* O-vacancy defect near the interface between Al2O3 and Si(001), 0.2 Å into the amorphous Al2O3 from interface 1, the upper (001) face of Si against Al2O3, total charge 0, reaction: among the atoms of the O vacancy + H2, a step that breaks Si-Si, Al-O, O-Al, O-Al and H-H and forms Si-H, Si-H, Si-H and Al-H: RPBE (remark: one path at one site in one model; a more direct path may be much lower; not checked against measurements) energy of the transition state relative to the neutral site alone and H2 in the gas 2.30 eV
* an O vacancy near the interface of amorphous Al2O3 on amorphous In3GaZn2O8, 6.6 Å into the amorphous In3GaZn2O8 from interface 2, total charge 0, reaction: the O vacancy + H2 → 2 H on its cations: DFT-r2SCAN (remark: one path at one site in one model; the H2 is bound to the site; an end point may not be fully relaxed; more than one step, with one saddle converged; not checked against measurements) energy of the transition state relative to the neutral site alone and H2 in the gas 1.67 eV
* O vacancy near the interface of SiO2 on Si0.5Ge0.5(001) at the in-plane lattice constant of Si, 0.9 Å into the Si0.5Ge0.5 from interface 1, total charge 0, reaction: Si-Si + H2 → Si-H + H-Si: RPBE (remark: one path at one site in one model; not checked against measurements) energy of the transition state relative to the neutral site alone and H2 in the gas 1.94 eV, energy of the final state relative to the neutral site alone and H2 in the gas 0.16 eV
* near-interfacial V_O in an amorphous Al2O3/InGaZnO4 bilayer, both layers amorphous, 6.4 Å into the amorphous InGaZnO4 from interface 1, total charge 0, reaction: the O vacancy + H2 → 2 H on its cations: HISS (remark: one path at one site in one model; an end point may not be fully relaxed; more than one step, with one saddle converged; not checked against measurements) energy of the transition state relative to the neutral site alone and H2 in the gas 2.15 eV
* a regular Hf-O bond near the interface of amorphous HfO2 on amorphous In2O3, 2.0 Å into the amorphous HfO2 from interface 1, total charge 0, reaction: Hf-O + H2 → Hf-H + H-O: DFT-HSE06 (remark: one path at one site in one model; an end point may not be fully relaxed; more than one step, with one saddle converged; not checked against measurements) energy of the transition state relative to the neutral site alone and H2 in the gas 1.74 eV
* near-interfacial V_O in an amorphous HfO2/InGa3Zn2O8 bilayer, both layers amorphous, 0.7 Å into the amorphous InGa3Zn2O8 from interface 1, total charge 0, reaction: the O vacancy + H2 → 2 H on its cations: DFT-r2SCAN (remark: one path at one site in one model; an end point may not be fully relaxed; more than one step, with one saddle converged; not checked against measurements) energy of the transition state relative to the neutral site alone and H2 in the gas 1.70 eV
* a regular Si-O bond near the interface of HfO2/SiO2 on Si(001), 1.7 Å into the amorphous SiO2 from interface 1, the upper (001) face of Si against SiO2, total charge 0, reaction: among the atoms of Si-O + H2, a step that breaks Hf-H and H-H and forms O-H and Si-H: RPBE (remark: one path at one site in one model; a more direct path may be much lower; not checked against measurements) energy of the transition state relative to the neutral site alone and H2 in the gas 2.89 eV
* near-interfacial V_O in an amorphous HfO2/InGaZn4O7 bilayer, both layers amorphous, 2.9 Å into the amorphous InGaZn4O7 from interface 2, total charge 0, reaction: the O vacancy + H2 → 2 H on its cations: DFT-r2SCAN (remark: one path at one site in one model; not checked against measurements) energy of the transition state relative to the neutral site alone and H2 in the gas 1.04 eV, energy of the final state relative to the neutral site alone and H2 in the gas -0.39 eV
* host Al-O bond close to the interface of an amorphous Al2O3 film on amorphous InGa3Zn2O8, 0.1 Å into the amorphous InGa3Zn2O8 from interface 1, total charge 0, reaction: among the atoms of Al-O + H2, a step that breaks In-O and H-H and forms In-H, Zn-O and O-H: RPBE (remark: one path at one site in one model; a more direct path may be much lower; not checked against measurements) energy of the transition state relative to the neutral site alone and H2 in the gas 2.74 eV
* O vacancy near the SiO2/polar-Al0.25Ga0.75N interfaces, 1.0 Å into the amorphous SiO2 from interface 1, the metal face, (0001), of Al0.25Ga0.75N against SiO2, total charge 0, reaction: the O vacancy + H2 → 2 H on its cations: r2SCAN+rVV10 (remark: one path at one site in one model; not checked against measurements) energy of the transition state relative to the neutral site alone and H2 in the gas 0.87 eV, energy of the final state relative to the neutral site alone and H2 in the gas -0.44 eV
* O-vacancy defect near the interface between Si4O5N2 and Si(001), 4.7 Å into the amorphous Si4O5N2 from interface 1, total charge 0, reaction: among the atoms of Si-Si + H2, a step that breaks H-H and forms Si-H and Si-H: DFT-HSE06 (remark: one path at one site in one model; a more direct path may be much lower; may include a change elsewhere in the stack; not checked against measurements) energy of the transition state relative to the neutral site alone and H2 in the gas 1.31 eV
* regular Si-O bond near the interface of SiO2 on Si(001), 0.7 Å into the amorphous SiO2 from interface 1, total charge 0, reaction: among the atoms of Si-O + H2, a step that breaks H-H and forms Si-H and O-H: r2SCAN+rVV10 (remark: one path at one site in one model; a more direct path may be much lower; not checked against measurements) energy of the transition state relative to the neutral site alone and H2 in the gas 2.45 eV
* V_O near the interface of an amorphous Al2O3 layer on bixbyite In2O3(001), 7.3 Å into the bixbyite In2O3 from interface 1, total charge 0, reaction: the O vacancy + H2 → 2 H on its cations: DFT-r2SCAN (remark: one path at one site in one model; an end point may not be fully relaxed; may include a change elsewhere in the stack; not checked against measurements) energy of the transition state relative to the neutral site alone and H2 in the gas 1.79 eV, energy of the final state relative to the neutral site alone and H2 in the gas 0.43 eV
* near-interface V_O, monoclinic HfO2(001) on amorphous SiO2, 1.5 Å into the monoclinic HfO2 from interface 1, total charge 0, reaction: the O vacancy + H2 → 2 H on its cations: DFT-r2SCAN (remark: one path at one site in one model; the H2 is bound to the site; a doubtful saddle; no saddle lies above both ends; not checked against measurements) energy of the transition state relative to the neutral site alone and H2 in the gas -0.17 eV
* regular B-N bond near the interface of h-BN on monolayer MoS2, 1.8 Å into the h-BN from interface 1, total charge 0, reaction: among the atoms of B-N + H2, a step that breaks H-H and forms B-H and N-H: HSE06+D3(BJ) (remark: one path at one site in one model; a more direct path may be much lower; an end point may not be fully relaxed; may include a change elsewhere in the stack; not checked against measurements) energy of the transition state relative to the neutral site alone and H2 in the gas 2.56 eV
* an O vacancy near the interface of amorphous HfO2 on amorphous Al2O3, 0.1 Å into the amorphous Al2O3 from interface 1, total charge 0, reaction: the O vacancy + H2 → 2 H on its cations: HISS (remark: one path at one site in one model; more than one step, with one saddle converged; a lower spin state wasn't relaxed; not checked against measurements) energy of the transition state relative to the neutral site alone and H2 in the gas 0.76 eV
* an O vacancy near the interface of amorphous SiO2 on amorphous InGaZnO4 (model 2), 1.3 Å into the amorphous InGaZnO4 from interface 2, total charge 0, reaction: the O vacancy + H2 → 2 H on its cations: RPBE (remark: one path at one site in one model; an end point may not be fully relaxed; more than one step, with one saddle converged; not checked against measurements) energy of the transition state relative to the neutral site alone and H2 in the gas 2.13 eV
* near-interfacial V_O in an amorphous HfO2/In3GaZn2O8 bilayer, both layers amorphous, 1.4 Å into the amorphous HfO2 from interface 2, total charge 0, reaction: the O vacancy + H2 → 2 H on its cations: r2SCAN+rVV10 (remark: one path at one site in one model; the H2 is bound to the site; not checked against measurements) energy of the transition state relative to the neutral site alone and H2 in the gas 0.93 eV, energy of the final state relative to the neutral site alone and H2 in the gas -0.31 eV
* regular Si-O bond near the interface of SiO2 on the polar faces of 4H-SiC, 0.1 Å into the amorphous SiO2 from interface 1, the Si face, (0001), of 4H-SiC against SiO2, total charge 0, reaction: Si-O + H2 → Si-H + H-O: RPBE (remark: one path at one site in one model; not checked against measurements) energy of the transition state relative to the neutral site alone and H2 in the gas 2.77 eV, energy of the final state relative to the neutral site alone and H2 in the gas 2.02 eV
* near-interfacial V_O in an amorphous HfO2/InGaZnO4 bilayer, both layers amorphous, 0.5 Å into the amorphous InGaZnO4 from interface 2, total charge 0, reaction: the O vacancy + H2 → 2 H on its cations: r2SCAN+rVV10 (remark: one path at one site in one model; the H2 is bound to the site; not checked against measurements) energy of the transition state relative to the neutral site alone and H2 in the gas 1.06 eV, energy of the final state relative to the neutral site alone and H2 in the gas 0.45 eV
* an O vacancy near the interface of orthorhombic Hf0.5Zr0.5O2(100) on amorphous Al2O3, 0.0 Å into the amorphous Al2O3 from interface 1, total charge 0, reaction: among the atoms of the O vacancy + H2, a step that breaks Al-H and Al-H and forms Zr-H and Hf-H: HISS (remark: one path at one site in one model; a more direct path may be much lower; a higher saddle may be missing; more than one step, with one saddle converged; not checked against measurements) energy of the transition state relative to the neutral site alone and H2 in the gas -0.27 eV
* S vacancy in the near-interface region of amorphous HfO2 on a single MoS2 layer, 1.5 Å into the monolayer MoS2 from interface 1, total charge 0, reaction: the S vacancy + H2 → 2 H on its cations: r2SCAN+rVV10 (remark: one path at one site in one model; a lower spin state wasn't relaxed; not checked against measurements) energy of the transition state relative to the neutral site alone and H2 in the gas 0.57 eV
* an O vacancy near the interface of amorphous La2O3 on amorphous SiO2, 1.8 Å into the amorphous La2O3 from interface 1, total charge 0, reaction: the O vacancy + H2 → 2 H on its cations: DFT-HSE06 (remark: one path at one site in one model; a lower spin state wasn't relaxed; not checked against measurements) energy of the transition state relative to the neutral site alone and H2 in the gas 0.56 eV
* regular Si-Ge bond near the interface of SiO2 on Ge(001), 0.2 Å into the amorphous SiO2 from interface 2, total charge 0, reaction: Si-Ge + H2 → Si-H + H-Ge: DFT-HSE06 (remark: one path at one site in one model; not checked against measurements) energy of the transition state relative to the neutral site alone and H2 in the gas 2.28 eV, energy of the final state relative to the neutral site alone and H2 in the gas 0.98 eV
* near-interfacial V_O in an amorphous Al2O3/InGaZn4O7 bilayer, both layers amorphous, 2.6 Å into the amorphous InGaZn4O7 from interface 2, total charge 0, reaction: the O vacancy + H2 → 2 H on its cations: RPBE (remark: one path at one site in one model; not checked against measurements) energy of the transition state relative to the neutral site alone and H2 in the gas 2.32 eV, energy of the final state relative to the neutral site alone and H2 in the gas 1.23 eV
* a regular Si-Si bond near the interface of SiO2 on Si0.75Ge0.25(001) strained to Si, 1.6 Å into the Si0.75Ge0.25 from interface 1, total charge 0, reaction: Si-Si + H2 → Si-H + H-Si: RPBE (remark: one path at one site in one model; not checked against measurements) energy of the transition state relative to the neutral site alone and H2 in the gas 2.52 eV, energy of the final state relative to the neutral site alone and H2 in the gas 1.15 eV
* near-interfacial V_O in an amorphous ZrO2/Al2O3 bilayer, both layers amorphous, 0.1 Å into the amorphous Al2O3 from interface 1, total charge 0, reaction: the O vacancy + H2 → 2 H on its cations: r2SCAN+rVV10 (remark: one path at one site in one model; the H2 is bound to the site; a doubtful saddle; no saddle lies above both ends; not checked against measurements) energy of the transition state relative to the neutral site alone and H2 in the gas 0.60 eV
* an O vacancy near the interface of Al2O3 on Al0.25Ga0.75N(0001), 0.8 Å into the amorphous Al2O3 from interface 1, the Ga face, (0001), of Al0.25Ga0.75N against Al2O3, total charge 0, reaction: the O vacancy + H2 → 2 H on its cations: HISS (remark: one path at one site in one model; an end point may not be fully relaxed; more than one step, with one saddle converged; not checked against measurements) energy of the transition state relative to the neutral site alone and H2 in the gas 1.64 eV
* regular Al-Sn bond near the interface of amorphous Al2O3 on SnO(001), 0.7 Å into the SnO from interface 1, total charge 0, reaction: Al-Sn + H2 → Al-H + H-Sn: RPBE (remark: one path at one site in one model; not checked against measurements) energy of the transition state relative to the neutral site alone and H2 in the gas 3.11 eV, energy of the final state relative to the neutral site alone and H2 in the gas 3.03 eV
* regular Ga-O bond near the interface of amorphous Al2O3 on β-Ga2O3(-201), 1.8 Å into the β-Ga2O3 from interface 1, total charge 0, reaction: Ga-O + H2 → Ga-H + H-O: RPBE (remark: one path at one site in one model; an end point may not be fully relaxed; not checked against measurements) energy of the transition state relative to the neutral site alone and H2 in the gas 3.85 eV